intermetallic HfZr$_2$Fe$_6$Al$_3$ (#71) by DFT-PBEsol => energy of mixing from HfFe2Al and ZrFe2Al in the Fm-3m structure 0.132 meV/atom, Poisson's ratio (Hill average) 0.270, longitudinal speed of sound in a polycrystal 6.219 km/s, transverse speed of sound in a polycrystal 3.493 km/s, elastic Debye temperature 488.5 K